Pnma CaTiO3(100) on Cmcm CaPtO3(110)
functional: r2SCAN+rVV10
work of separation: 3.33 J/m²
shortest distance across: 1.99 Å
interface dipole: 0.213 eV

CaO2(001)/PbS(100) stack
functional: r2SCAN+rVV10
work of separation: 0.417 J/m²
shortest distance across: 2.94 Å
interface dipole: -0.186 eV

Pt(111)/V3Si(100) stack
functional: r2SCAN+rVV10
work of separation: 5.55 J/m²
shortest distance across: 2.36 Å
contact potential: 2.10 eV

cubic CdS(110)/LaYO3(001) stack, fit 2
functional: r2SCAN+rVV10
work of separation: 1.25 J/m²
shortest distance across: 2.17 Å